reaction Ru(cyclo[CCHCHCHCHCH])(chd)* → Ru(chd)* + cyclo[CCHCHCHCHCH]* on Ru(0001) precovered with 7.5 CO per nm², 1.59 nm² cell, chd: 1,3-cyclohexadiene / optB88-vdW//rev-vdW-DF2 (remark: this method puts whole depositions too far uphill) / reaction energy (each species adsorbed separately): 0.26 eV
W(110) (clean surface), reaction MoF6 → MoF5* + F* at a full inhibitor layer of bis(dimethylamino)dimethylsilane (bound by SiMe2(NMe2)2 → SiC4H12N* + C2H6N*; 1.3 per nm²), less one molecule per cell,, 1.48 nm² surface unit cell / r2SCAN+rVV10 (remark: not checked against measurements) / reaction energy (from the separated reactants to the adsorbed products): -5.81 eV